Crystal; Case; Theory; Remark; Result
SiO2(101) (α-cristobalite, 4.9 single silanols/nm²); "reaction O-H* + InMe2(dmp) → O-InMe(dmp)* + CH4 (first ligand exchange; dmp = 3-dimethylaminopropyl), cell area 1.63 nm²"; HSE06-D3(BJ)//r2SCAN+rVV10; -; E_LUMO of the reacted slab vs. vacuum (any gas-phase product removed) -0.79 eV
(110)-oriented silicon in which every top surface atom carries one H atom; etch step (*Si)(*SiH)2Si• + IF5(g) → (*Si)(*SiH)2SiF + IF4(g) (the dangling bond taking F from IF5), cell area 1.25 nm²; HSE06-D3(BJ)//r2SCAN+rVV10; its k-points omit Γ, so the gap may be too wide; E_LUMO − E_vac of the slab (after the step, any gaseous product desorbed) -3.18 eV